Simulation summary

Crystal; Symmetry; System; Theory; Isotropic surface stress f (tensile positive) [N/m]
Ge3SeS2; P2_1/m; (10-2) face, terminated by Ge over GeS; r2SCAN+rVV10; 0.3
Pd2Si; P4/nmm; (001) surface, ending in Pd over Si; r²SCAN; 0.0
Au3YCa2; Cmmm; (010) face, terminated by Ca over Au; r²SCAN; 0.3
simple cubic BiBaO3; -; (100) face, terminated by a half layer of BiO2 over BaO; r²SCAN; 1.6
AlIn2As3; I-4m2; (116) face, terminated by AlIn2As3 over AlIn2As3; r2SCAN+rVV10; 0.6
G-La2Si2O7; -; (10-2) face, terminated by La over 2 O; r²SCAN; -0.4
rock salt PbSe; Fm-3m; (111) face, terminated by a half layer of Pb over Se; r2SCAN+rVV10; 0.3
Ba3NF3; P2_1/m; (001) face, terminated by Ba over F; r²SCAN; -0.2
Sc4SbTe4; C2/m; (31-2) face, terminated by Sc4SbTe4 over Sc4SbTe4; r2SCAN+rVV10; 1.0
MnPS3; C2/m; (11-2) face, terminated by S (out of PS) over S, Mn, P (out of PS) and S; r2SCAN+rVV10; 0.2
Sb2TeSe5; Cmcm; (110) face, terminated by 2 Se over Sb2Te; r2SCAN+rVV10; -0.1
Ni(O2)2F2; Pca21; (010) surface, ending in half a plane of O over O, F, Ni, O, OF, OF, O, Ni, F, O, 2 O and O; r2SCAN+rVV10; 0.1
GaYO3; C2/c; (100) face, terminated by Ga over O and 2 O; r²SCAN; -4.5
Sn3CuCa; Cmmm; (010) face, terminated by 2 Sn over Cu; r²SCAN; 2.8
Zn3MgS4; P-43m; (100) face, terminated by a half layer of Zn over 2 S; r²SCAN; -0.5
SnMnCa; P4/nmm; (100) face, terminated by a half layer of SnMnCa over SnMnCa; r²SCAN; 0.0
FeMnGe; P-3m1; (10-10) face, terminated by a half layer of Mn over FeGe; r²SCAN; 1.2
La3Ge3Cl2; C2/m; (100) surface, ending in Cl over Cl and La; r2SCAN+rVV10; 0.1
Ga3PdRu2; Cmmm; (110) face, terminated by a half layer of Pd over Ga; r²SCAN; 2.0
UTeS; Pnma; (101) face, terminated by Te over U; r²SCAN; 0.6
AlAg2Sc; Fm-3m; (110) face, terminated by AlAg2Sc over AlAg2Sc; r²SCAN; 1.8
Mn5Ge2; Ibam; (021) face, terminated by Mn over Mn and MnGe2; r²SCAN; 0.9
TiSi2-type Al2Ru; -; (111) face, terminated by Al over Al and Ru; r²SCAN; 3.4
high-temperature GeSe2; -; (012) face, terminated by Se (out of GeSe) over Ge, 2 Se (out of GeSe3), 2 Se, Se, 2 Ge, GeSe (out of GeSe3), Se, GeSe2, Ge (out of GeSe) and Se; r2SCAN+rVV10; 0.0
Li2Nd2Si3; Cmcm; (001) surface, ending in Li over Si; r²SCAN; 1.8
BiLa3AsO; P2_1/m; (10-1) face, terminated by Bi over 2 La; r2SCAN+rVV10; 0.2
Ni4Sr3Li3N4; Immm; (103) face, terminated by a half layer of Li over LiSr; r²SCAN; 1.0
CuLa3SiS7; P6_3; (10-10) face, terminated by S over S and La; r²SCAN; 0.6
YB2C2; P4/mbm; (100) face, terminated by a half layer of Y over B; r²SCAN; 0.1
Sc3O; P63/mcm; (11-21) surface, ending in half a plane of O over Sc; r²SCAN; 0.3
Y3Ge4; Cmcm; (010) face, terminated by a half layer of Ge over Y; r²SCAN; 0.6
L21 AlHfCo2; -; (110) face, terminated by AlHfCo2 over AlHfCo2; r²SCAN; 2.4